When BaIr2B2 (I4/mmm) (r2SCAN-relaxed structure) is calculated with DFT-HSE06, the ballistic conductance per area (across the (001) plane) is 0.169 ×10¹⁵ S/m², the ballistic conductance per area (across the (100) plane) is 0.240 ×10¹⁵ S/m², the ballistic conductance per area (across the (110) plane) is 0.266 ×10¹⁵ S/m², the ballistic conductance per area (across the (101) plane) is 0.237 ×10¹⁵ S/m² and the ballistic conductance per area (across the (111) plane) is 0.262 ×10¹⁵ S/m². When LaPt4Ge12 (Im-3) (r2SCAN-relaxed structure) is calculated with r²SCAN+SOC, the ballistic conductance per area (across the (001) plane) is 0.357 ×10¹⁵ S/m², the ballistic conductance per area (across the (110) plane) is 0.369 ×10¹⁵ S/m² and the ballistic conductance per area (across the (111) plane) is 0.370 ×10¹⁵ S/m². We ran r²SCAN+SOC on YIrSi (Pnma) (after r2SCAN structural relaxation, unit cell with b < a < c) and found that its ballistic conductance per area (across the (001) plane) is 0.219 ×10¹⁵ S/m², its ballistic conductance per area (across the (100) plane) is 0.203 ×10¹⁵ S/m², its ballistic conductance per area (across the (010) plane) is 0.284 ×10¹⁵ S/m², its ballistic conductance per area (across the (110) plane) is 0.270 ×10¹⁵ S/m², its ballistic conductance per area (across the (101) plane) is 0.214 ×10¹⁵ S/m² and its ballistic conductance per area (across the (011) plane) is 0.289 ×10¹⁵ S/m². We ran DFT-PBEsol on RuSb (Pnma) (after r2SCAN structural relaxation, unit cell with b < a < c) and found that its ballistic conductance per area (across the (001) plane) is 0.558 ×10¹⁵ S/m², its ballistic conductance per area (across the (100) plane) is 0.524 ×10¹⁵ S/m², its ballistic conductance per area (across the (010) plane) is 0.709 ×10¹⁵ S/m², its ballistic conductance per area (across the (110) plane) is 0.686 ×10¹⁵ S/m², its ballistic conductance per area (across the (101) plane) is 0.509 ×10¹⁵ S/m² and its ballistic conductance per area (across the (011) plane) is 0.713 ×10¹⁵ S/m². We ran DFT-PBEsol on LuRuB2 (Pnma) (r2SCAN structure, axes b < a < c) and found that its ballistic conductance per area (across the (001) plane) is 0.341 ×10¹⁵ S/m², its ballistic conductance per area (across the (100) plane) is 0.357 ×10¹⁵ S/m², its ballistic conductance per area (across the (010) plane) is 0.373 ×10¹⁵ S/m², its ballistic conductance per area (across the (110) plane) is 0.362 ×10¹⁵ S/m², its ballistic conductance per area (across the (101) plane) is 0.349 ×10¹⁵ S/m² and its ballistic conductance per area (across the (011) plane) is 0.364 ×10¹⁵ S/m². When CdPd3O4 (Pm-3n) (r2SCAN-relaxed structure) is calculated with LAK (remark: it has a gap, or nearly one, in some functional, so may be no metal), the ballistic conductance per area (across the (001) plane) is 0.0577 ×10¹⁵ S/m², the ballistic conductance per area (across the (110) plane) is 0.0599 ×10¹⁵ S/m² and the ballistic conductance per area (across the (111) plane) is 0.0604 ×10¹⁵ S/m². We ran DFT-PBEsol on YAu (Cmcm) (r2SCAN structure, axes a < c < b) and found that its ballistic conductance per area (across the (111) plane) is 0.508 ×10¹⁵ S/m². We ran DFT-PBEsol on NiPd2Te2 (Ibam) (r²SCAN meta-GGA geometry, axes labelled b, a, c from longest to shortest) and found that its ballistic conductance per area (across the (111) plane) is 0.426 ×10¹⁵ S/m². We ran DFT-r2SCAN on Ni2Ga (P63/mmc) (r2SCAN-relaxed structure) (remark: the lattice has imaginary phonons at 295 K in one or more functionals) and found that its ballistic conductance per area (across the (0001) plane) is 0.453 ×10¹⁵ S/m², its ballistic conductance per area (across the (10-10) plane) is 0.745 ×10¹⁵ S/m², its ballistic conductance per area (across the (11-20) plane) is 0.719 ×10¹⁵ S/m² and its ballistic conductance per area (across the (10-11) plane) is 0.647 ×10¹⁵ S/m². We ran DFT-r2SCAN on Li2PdIn (F-43m) (remark: not checked against measurements) and found that its ballistic conductance per area (across the (001) plane) is 0.849 ×10¹⁵ S/m², its ballistic conductance per area (across the (110) plane) is 0.809 ×10¹⁵ S/m², its ballistic conductance per area (across the (111) plane) is 0.831 ×10¹⁵ S/m² and its ballistic conductance per area (mean over all planes) is 0.828 ×10¹⁵ S/m². When CaPdPb (Pnma) (after r2SCAN structural relaxation, unit cell with b < a < c) is calculated with DFT-PBEsol, the ballistic conductance per area (across the (001) plane) is 0.403 ×10¹⁵ S/m², the ballistic conductance per area (across the (100) plane) is 0.339 ×10¹⁵ S/m², the ballistic conductance per area (across the (010) plane) is 0.384 ×10¹⁵ S/m², the ballistic conductance per area (across the (110) plane) is 0.375 ×10¹⁵ S/m², the ballistic conductance per area (across the (101) plane) is 0.393 ×10¹⁵ S/m² and the ballistic conductance per area (across the (011) plane) is 0.404 ×10¹⁵ S/m². When CaIn (Pm-3m) (r2SCAN-relaxed structure) is calculated with DFT-r2SCAN (remark: the lattice has imaginary phonons at 295 K in one or more functionals), the ballistic conductance per area (across the (001) plane) is 0.499 ×10¹⁵ S/m², the ballistic conductance per area (across the (110) plane) is 0.610 ×10¹⁵ S/m² and the ballistic conductance per area (across the (111) plane) is 0.671 ×10¹⁵ S/m². We ran r²SCAN+SOC on ZrBe5 (P6/mmm) (r2SCAN-relaxed structure) and found that its ballistic conductance per area (across the (0001) plane) is 0.362 ×10¹⁵ S/m², its ballistic conductance per area (across the (10-10) plane) is 0.385 ×10¹⁵ S/m², its ballistic conductance per area (across the (11-20) plane) is 0.383 ×10¹⁵ S/m² and its ballistic conductance per area (across the (10-11) plane) is 0.384 ×10¹⁵ S/m². When LiIrAl2 (Fm-3m) (r2SCAN structure) is calculated with DFT-r2SCAN, the ballistic conductance per area (across the (001) plane) is 0.892 ×10¹⁵ S/m², the ballistic conductance per area (across the (110) plane) is 0.884 ×10¹⁵ S/m² and the ballistic conductance per area (across the (111) plane) is 0.873 ×10¹⁵ S/m². When V3GeC (Cmcm) (structure optimized with r2SCAN, axes chosen so that b > c > a) is calculated with DFT-PBEsol, the ballistic conductance per area (across the (111) plane) is 0.463 ×10¹⁵ S/m². When HfRhGe (Pnma) (after r2SCAN structural relaxation, unit cell with b < a < c) is calculated with r²SCAN+SOC, the ballistic conductance per area (across the (001) plane) is 0.464 ×10¹⁵ S/m², the ballistic conductance per area (across the (100) plane) is 0.364 ×10¹⁵ S/m², the ballistic conductance per area (across the (010) plane) is 0.441 ×10¹⁵ S/m², the ballistic conductance per area (across the (110) plane) is 0.427 ×10¹⁵ S/m², the ballistic conductance per area (across the (101) plane) is 0.428 ×10¹⁵ S/m² and the ballistic conductance per area (across the (011) plane) is 0.463 ×10¹⁵ S/m². When BaAu2Sn2 (P4/nmm) (r2SCAN-relaxed structure) is calculated with r²SCAN+SOC, the ballistic conductance per area (across the (001) plane) is 0.262 ×10¹⁵ S/m², the ballistic conductance per area (across the (100) plane) is 0.519 ×10¹⁵ S/m², the ballistic conductance per area (across the (110) plane) is 0.506 ×10¹⁵ S/m², the ballistic conductance per area (across the (101) plane) is 0.499 ×10¹⁵ S/m² and the ballistic conductance per area (across the (111) plane) is 0.494 ×10¹⁵ S/m². When Hf2Pd2In (P4/mbm) (r2SCAN-relaxed structure) is calculated with DFT-PBEsol, the ballistic conductance per area (across the (001) plane) is 0.705 ×10¹⁵ S/m², the ballistic conductance per area (across the (100) plane) is 0.298 ×10¹⁵ S/m², the ballistic conductance per area (across the (110) plane) is 0.274 ×10¹⁵ S/m², the ballistic conductance per area (across the (101) plane) is 0.654 ×10¹⁵ S/m² and the ballistic conductance per area (across the (111) plane) is 0.617 ×10¹⁵ S/m². We ran DFT-r2SCAN on LuRh4B4 (P42/nmc) (r2SCAN structure) and found that its ballistic conductance per area (across the (001) plane) is 0.466 ×10¹⁵ S/m², its ballistic conductance per area (across the (100) plane) is 0.551 ×10¹⁵ S/m², its ballistic conductance per area (across the (110) plane) is 0.529 ×10¹⁵ S/m², its ballistic conductance per area (across the (101) plane) is 0.568 ×10¹⁵ S/m² and its ballistic conductance per area (across the (111) plane) is 0.557 ×10¹⁵ S/m². We ran r²SCAN+SOC on Ba3Pt4Al4 (Cmcm) (after r2SCAN structural relaxation, unit cell with b < a < c) and found that its ballistic conductance per area (across the (111) plane) is 0.206 ×10¹⁵ S/m². We ran DFT-PBEsol on Ti2Ag (I4/mmm) (r2SCAN-relaxed structure) and found that its ballistic conductance per area (across the (001) plane) is 0.621 ×10¹⁵ S/m², its ballistic conductance per area (across the (100) plane) is 0.459 ×10¹⁵ S/m², its ballistic conductance per area (across the (110) plane) is 0.474 ×10¹⁵ S/m², its ballistic conductance per area (across the (101) plane) is 0.473 ×10¹⁵ S/m² and its ballistic conductance per area (across the (111) plane) is 0.488 ×10¹⁵ S/m². When CaAg2 (Imma) (r2SCAN structure, axes a < b < c) is calculated with DFT-PBEsol, the ballistic conductance per area (across the (001) plane) is 0.479 ×10¹⁵ S/m², the ballistic conductance per area (across the (100) plane) is 0.548 ×10¹⁵ S/m², the ballistic conductance per area (across the (010) plane) is 0.418 ×10¹⁵ S/m², the ballistic conductance per area (across the (110) plane) is 0.544 ×10¹⁵ S/m², the ballistic conductance per area (across the (101) plane) is 0.542 ×10¹⁵ S/m² and the ballistic conductance per area (across the (011) plane) is 0.446 ×10¹⁵ S/m². When LaPdTl (P-62m) (r2SCAN-relaxed structure) is calculated with DFT-HSE06, the ballistic conductance per area (across the (0001) plane) is 0.494 ×10¹⁵ S/m², the ballistic conductance per area (across the (10-10) plane) is 0.292 ×10¹⁵ S/m², the ballistic conductance per area (across the (11-20) plane) is 0.287 ×10¹⁵ S/m² and the ballistic conductance per area (across the (10-11) plane) is 0.483 ×10¹⁵ S/m². When rock salt hafnium(IV) carbide (r2SCAN-relaxed structure) is calculated with r²SCAN+SOC, the ballistic conductance per area (across the (001) plane) is 0.236 ×10¹⁵ S/m², the ballistic conductance per area (across the (110) plane) is 0.248 ×10¹⁵ S/m² and the ballistic conductance per area (across the (111) plane) is 0.258 ×10¹⁵ S/m². We ran LAK on Lu5Si3 (P63/mcm) (r2SCAN-relaxed structure) and found that its ballistic conductance per area (across the (0001) plane) is 0.227 ×10¹⁵ S/m², its ballistic conductance per area (across the (10-10) plane) is 0.195 ×10¹⁵ S/m², its ballistic conductance per area (across the (11-20) plane) is 0.196 ×10¹⁵ S/m² and its ballistic conductance per area (across the (10-11) plane) is 0.220 ×10¹⁵ S/m². We ran DFT-HSE06 on Ti2InC (P63/mmc) (r2SCAN-relaxed structure) and found that its ballistic conductance per area (across the (0001) plane) is 0.134 ×10¹⁵ S/m², its ballistic conductance per area (across the (10-10) plane) is 0.464 ×10¹⁵ S/m², its ballistic conductance per area (across the (11-20) plane) is 0.435 ×10¹⁵ S/m² and its ballistic conductance per area (across the (10-11) plane) is 0.459 ×10¹⁵ S/m². We ran DFT-r2SCAN on YIrGe2 (Immm) (r2SCAN structure, axes a < b < c) and found that its ballistic conductance per area (across the (111) plane) is 0.393 ×10¹⁵ S/m². We ran DFT-HSE06 on ScNiGe (Pnma) (after r2SCAN structural relaxation, unit cell with b < a < c) and found that its ballistic conductance per area (across the (001) plane) is 0.310 ×10¹⁵ S/m², its ballistic conductance per area (across the (100) plane) is 0.419 ×10¹⁵ S/m², its ballistic conductance per area (across the (010) plane) is 0.610 ×10¹⁵ S/m², its ballistic conductance per area (across the (110) plane) is 0.552 ×10¹⁵ S/m², its ballistic conductance per area (across the (101) plane) is 0.386 ×10¹⁵ S/m² and its ballistic conductance per area (across the (011) plane) is 0.555 ×10¹⁵ S/m². We ran r²SCAN+SOC on Li4La3Ge4 (Immm) (relaxed using the r2SCAN functional, a the shortest axis and c the longest) and found that its ballistic conductance per area (across the (001) plane) is 0.171 ×10¹⁵ S/m², its ballistic conductance per area (across the (100) plane) is 0.266 ×10¹⁵ S/m², its ballistic conductance per area (across the (010) plane) is 0.131 ×10¹⁵ S/m², its ballistic conductance per area (across the (110) plane) is 0.244 ×10¹⁵ S/m², its ballistic conductance per area (across the (101) plane) is 0.263 ×10¹⁵ S/m² and its ballistic conductance per area (across the (011) plane) is 0.158 ×10¹⁵ S/m². When Pt2Al (Pnma) (after r2SCAN structural relaxation, unit cell with b < a < c) is calculated with r²SCAN+SOC, the ballistic conductance per area (across the (001) plane) is 0.513 ×10¹⁵ S/m², the ballistic conductance per area (across the (100) plane) is 0.318 ×10¹⁵ S/m², the ballistic conductance per area (across the (010) plane) is 0.450 ×10¹⁵ S/m², the ballistic conductance per area (across the (110) plane) is 0.416 ×10¹⁵ S/m², the ballistic conductance per area (across the (101) plane) is 0.397 ×10¹⁵ S/m² and the ballistic conductance per area (across the (011) plane) is 0.491 ×10¹⁵ S/m². We ran DFT-HSE06 on SrPtSn (Pnma) (after r2SCAN structural relaxation, unit cell with b < a < c) and found that its ballistic conductance per area (across the (111) plane) is 0.328 ×10¹⁵ S/m². We ran LAK on Ni3Sn2 (Pnma) (after r2SCAN structural relaxation, unit cell with b < a < c) and found that its ballistic conductance per area (across the (001) plane) is 0.413 ×10¹⁵ S/m², its ballistic conductance per area (across the (100) plane) is 0.644 ×10¹⁵ S/m², its ballistic conductance per area (across the (010) plane) is 0.482 ×10¹⁵ S/m², its ballistic conductance per area (across the (110) plane) is 0.523 ×10¹⁵ S/m², its ballistic conductance per area (across the (101) plane) is 0.560 ×10¹⁵ S/m² and its ballistic conductance per area (across the (011) plane) is 0.458 ×10¹⁵ S/m².